DFT results

rev-vdW-DF2//r²SCAN+rVV10 run on Si(001)-(2×1):H surface, apart from the reacting sites, reaction SbH3(g) → SbH2* + H* (dissociative adsorption) at the two atoms of one dimer (bare Ge and bare Ge), surface supercell of 2.36 nm² (remark: not checked against measurements) finished: pre-reaction adsorption energy, negative when bound = -0.66 eV, ΔE_rxn from the separated reactants to the product = -1.92 eV
r²SCAN+rVV10 run on hydroxylated (101) surface of α-cristobalite SiO2, 4.9 OH nm⁻², all single silanols, reaction O-HfCl(OH)2* + H2O → O-Hf(OH)3* + HCl (co-reactant's ligand exchange; following O-H* + HfCl4 → O-HfCl3* + HCl and then O-HfCl3* + H2O → O-HfCl2(OH)* + HCl and then O-HfCl2(OH)* + H2O → O-HfCl(OH)2* + HCl; the grafted Hf is bonded to one O and one OH of the surface), surface supercell of 1.63 nm² (remark: not checked against measurements) finished: pre-reaction adsorption energy, negative when bound = -0.82 eV, reaction energy from separated reactants to separated products = 0.39 eV, reaction energy to the adsorbed product state, referenced to the separated reactants, before desorption = -0.02 eV, energy of desorption of the gaseous product = 0.41 eV
RPBE//r²SCAN+rVV10 run on otherwise H-covered Si(001)-2×1 with rebonded SB steps, reaction SiCl2(g) → SiCl2* (addition to dangling bonds; the Si atom bridges the two sites) at two neighbouring rebonded atoms at a step's foot (bare Si and bare Si), 4.73 nm² cell (remark: not checked against measurements; one of the step's bonds has already formed) finished: pre-reaction adsorption energy, negative when bound = -1.10 eV
rev-vdW-DF2//r²SCAN+rVV10 run on β-Si3N4(0001) with 6.0 × 10^14 cm⁻² NH2 and 6.0 × 10^14 cm⁻² NH, etch step (*N)2(*NH)SiF + HF(g) → (*N)(*NH)SiF2 + *NH (HF breaking the Si-N back bond (to *N), with a neighbouring group of the surface as the proton's relay), cell area 1.50 nm² (remark: not checked against measurements) finished: binding energy of the reactant on the surface before reaction (negative if bound) = -0.74 eV, ΔE from the separated reactants to the product = 0.23 eV, energy change of reaction from isolated reactants to product, best site found = -0.18 eV
HSE06-D3(BJ)//r²SCAN+rVV10 run on adsorbate-free MgO(100), etch step *Mg + *OH + HBr(g) → *Mg-Br + H2O(g) (HBr turning OH into H2O; once the site has reacted with 1 HBr), in-plane cell area of 1.41 nm² (remark: not checked against measurements) finished: initial-state adsorption energy E_ad (negative for binding) = -0.76 eV, reaction energy from separated reactants to separated products = 0.30 eV, E(adsorbed products) − E(separated reactants) = 0.18 eV, desorption energy E_des of the volatile product = 0.12 eV
rev-vdW-DF2//r²SCAN+rVV10 run on bare copper (110) facet, etch step NF3(g) → F (on 2 Cu) + NF2 (on 2 Cu) (NF3 breaking its N-F bond), cell area 1.08 nm² (remark: not checked against measurements) finished: binding energy of the reactant on the surface before reaction (negative if bound) = -0.17 eV, ΔE from the separated reactants to the product = -2.36 eV
HSE06-D3(BJ)//r²SCAN+rVV10 run on anatase TiO2(001) surface hydroxylated with 4.7 singly coordinated (terminal) OH per nm², reaction O-H* + Ti(OiPr)4 → O-Ti(OiPr)3* + iPrOH (first ligand exchange), surface supercell of 1.28 nm² (remark: not checked against measurements) finished: pre-reaction adsorption energy, negative when bound = -1.72 eV, reaction energy from separated reactants to separated products = -0.82 eV, E_rxn at the most stable site found (separated products vs. separated reactants) = -1.41 eV, reaction energy to the adsorbed product state, referenced to the separated reactants, before desorption = -1.58 eV, energy of desorption of the gaseous product = 0.76 eV
rev-vdW-DF2//r²SCAN+rVV10 run on otherwise H-covered Si(001)-2×1, with one As atom in the nearest like top site that isn't bonded to the site, reaction SiHCl3(g) → SiHCl2* + Cl* (dissociative adsorption) at the two atoms of one dimer (bare Si and bare Si), no H on As, 2.36 nm² cell (remark: not checked against measurements) finished: pre-reaction adsorption energy, negative when bound = -0.39 eV, ΔE_rxn from the separated reactants to the product = -2.29 eV